DFT results

formula & space group & theory & ΔH$_{f}$ [eV per atom] \\
\hline
Pb2ZnWO6 & Fm-3m & GGA-PBEsol & -1.63 \\